Calculated properties

| compound | space group | functional | first-stage gravimetric F2 release capacity [%] |
|---|---|---|---|
| monoclinic FeCaF5 | C2/c, No. 15 | r2SCAN+U | 10.0 |
| monoclinic RhSrF7 | C2/m, No. 12 | r²SCAN | 5.9 |
| K2NaNiF6 | Fm-3m | r²SCAN | 6.9 |
| KNiF5 | C2/c | r²SCAN | 4.9 |
| monoclinic BiCaF7 | P21/m, No. 11 | r²SCAN | 9.9 |
| KMgNiF7 | C2/m | r²SCAN | 3.7 |